Computed values

BaNF (space group C2/m), element: N
functional: r2SCAN, initial state alone
average N 1s binding energy in the initial-state approximation: 398.41 eV
span of 1s core-level energies over all nitrogen sites without final-state effects: 0.00 eV